Calculated properties

At the r2SCAN+rVV10 level, AgC6F5 [Cmcm] shows a calculated min. direct gap of 3.65 eV.

At the r2SCAN+rVV10 level, Y8Ga3Te4S [R-3m] shows a volume of 26.8 Å³/atom.

At the r2SCAN+U level, Ba2FeNbO6 [P-3m1] shows a shortest Nb–O distance of 1.97 angstrom, a shortest Fe–O distance of 1.98 angstrom and a shortest Ba–O distance of 2.80 angstrom.

At the r2SCAN + SOC level, UH4C8O6 [P-1] shows a magnitude of the valence-band spin splitting of 0.00 meV, a spin-splitting parameter α of the valence band of 0.00 eV Å, a conduction-band spin splitting of 0.00 meV and a linear spin-splitting coefficient of the conduction band of 0.00 eV Å.

According to r²SCAN, FrRb5Zn2O5 [Cm] has an EFG tensor eigenvalue Vzz for Fr of 12.9 ×10²¹ V/m² and an asymmetry parameter of the electric field gradient at Fr of 0.64.

At the r²SCAN level, Ti2NiSb [P21/m] shows an elastic tensor component C46 of 14.4 GPa.

According to r²SCAN, La2RuAuC [P4/mmm] has an unscreened plasma frequency of 4.68 eV, an rms electron group velocity at EF of 6.32 ×10⁵ m/s, a ρλ of 14.6 ×10⁻¹⁶ Ω m², a minimum plasma frequency of 3.97 eV, a maximum plasma energy ħω_p of 5.83 eV and a resistivity × MFP along the best axis of 9.89 ×10⁻¹⁶ Ω m².

According to r2SCAN+rVV10, the 121Sb Mössbauer spectrum of LaPdSb [P63mc] has a Sb isomer shift relative to InSb of 1.92 mm/s, an antimony nuclear quadrupole coupling e²Qq of 3.34 mm/s, an EFG tensor eigenvalue Vzz for Sb of -7.62 ×10²¹ V/m² and an asymmetry parameter of the electric field gradient at Sb of 0.00.

At the r2SCAN+rVV10 level, PtTe2F [C2/m] shows an elastic tensor component C46 of -7.1 GPa.

According to r²SCAN, HfRe2 [P63/mmc] has an imaginary part of the interband dielectric function at 3 eV of 21 and an imaginary part of the interband dielectric function at 5 eV of 12.

According to r²SCAN, thortveitite-type Sc2Ge2O7 has an absolute value of the nuclear quadrupole coupling constant of germanium of 25.3 MHz and a highest nuclear quadrupole resonance frequency of germanium of 4.21 MHz.

At the r²SCAN level, LaMgSn [P63/mmc] shows a formation energy from the elements of -0.69 eV per atom.